DFT results

Hf4ZnN2 in Cmcm
functional: anisotropic Eliashberg theory in r2SCAN
T_c (anisotropic Eliashberg, r2SCAN): 0.0 K

rock-salt ScC in Fm-3m
functional: anisotropic Eliashberg theory in r2SCAN
T_c (anisotropic Eliashberg, r2SCAN): 8.1 K

Mo3NiB3 in Cmcm
functional: anisotropic Eliashberg theory in r2SCAN
T_c (anisotropic Eliashberg, r2SCAN): 0.2 K

Pr3PdPt2Al3 in P-62m
functional: anisotropic Eliashberg theory in r2SCAN
T_c (anisotropic Eliashberg, r2SCAN): 1.4 K

Sr3Cu4Sb4 in C2/m
functional: anisotropic Eliashberg theory in r2SCAN
T_c (anisotropic Eliashberg, r2SCAN): 0.0 K

HoPt7Si2 in I4/mmm
functional: anisotropic Eliashberg theory in r2SCAN
T_c (anisotropic Eliashberg, r2SCAN): 0.0 K

L12 MgAg3 in Pm-3m
functional: anisotropic Eliashberg theory in r2SCAN
T_c (anisotropic Eliashberg, r2SCAN): 0.0 K

Ho3Pt4 in R-3
functional: anisotropic Eliashberg theory in r2SCAN
T_c (anisotropic Eliashberg, r2SCAN): 0.0 K

Y2ScGe2 in P4/mbm
functional: anisotropic Eliashberg theory in r2SCAN
T_c (anisotropic Eliashberg, r2SCAN): 4.0 K

YCuIn2 in I4/mmm
functional: anisotropic Eliashberg theory in r2SCAN
T_c (anisotropic Eliashberg, r2SCAN): 0.0 K

Ag5Au4Sn in P-1
functional: anisotropic Eliashberg theory in r2SCAN
T_c (anisotropic Eliashberg, r2SCAN): 0.0 K

ScHf5 in P-62m
functional: anisotropic Eliashberg theory in r2SCAN
T_c (anisotropic Eliashberg, r2SCAN): 0.0 K

epsilon-Ag3Sn in Pmmn
functional: anisotropic Eliashberg theory in r2SCAN
T_c (anisotropic Eliashberg, r2SCAN): 0.0 K
lab value: superconducting temperature 1.36 K

Ti4WC5 in R-3m
functional: anisotropic Eliashberg theory in r2SCAN
T_c (anisotropic Eliashberg, r2SCAN): 5.1 K

Zr5O2N in C2/c
functional: anisotropic Eliashberg theory in r2SCAN
T_c (anisotropic Eliashberg, r2SCAN): 1.4 K

ordered Hf0.125Zr0.875 in P-6m2
functional: anisotropic Eliashberg theory in r2SCAN
T_c (anisotropic Eliashberg, r2SCAN): 1.0 K

TiSn2 in Fddd
functional: anisotropic Eliashberg theory in r2SCAN
T_c (anisotropic Eliashberg, r2SCAN): 3.7 K

TbOsB2 in Pnma
functional: anisotropic Eliashberg theory in r2SCAN
T_c (anisotropic Eliashberg, r2SCAN): 3.8 K

NbGa3 in I4/mmm
functional: anisotropic Eliashberg theory in r2SCAN
T_c (anisotropic Eliashberg, r2SCAN): 0.0 K

CuIn2Se4 in Fd-3m
functional: anisotropic Eliashberg theory in r2SCAN
T_c (anisotropic Eliashberg, r2SCAN): 0.0 K

Sc3Ni3Al in Cmcm
functional: anisotropic Eliashberg theory in r2SCAN
T_c (anisotropic Eliashberg, r2SCAN): 0.0 K

Nb2C in P-3m1
functional: anisotropic Eliashberg theory in r2SCAN
T_c (anisotropic Eliashberg, r2SCAN): 0.0 K

Li2Ni7Ga3 in Fmmm
functional: anisotropic Eliashberg theory in r2SCAN
T_c (anisotropic Eliashberg, r2SCAN): 0.0 K

Pd4SnSb3 in Imm2
functional: anisotropic Eliashberg theory in r2SCAN
T_c (anisotropic Eliashberg, r2SCAN): 0.6 K